compound  space group  theory  fractional contribution of the wave-like channel to κ_ph at T = 300 K (BTE, HSE06 force constants) [%]  lattice thermal conductivity anisotropy ratio κ_max/κ_min at 300 K (BTE, HSE06)  lattice thermal conductivity along the least conductive direction at 300 K (BTE, HSE06) [W/mK]  mode-averaged relative phonon linewidth ⟨Γ/ω⟩ (HSE06 + BTE, 300 K) [%]  directionally averaged HSE06 κ_L at 300 K [W/mK]
triclinic Hf₂KCs₃O₆  P1̄  Boltzmann equation in the hybrid HSE06  32.00  2.68  0.56  5.00  0.90